Simulation summary

RaHfS$_{3}$ (Pnma) was studied in r2SCAN+rVV10, where its theoretical band gap equals 1.29 eV.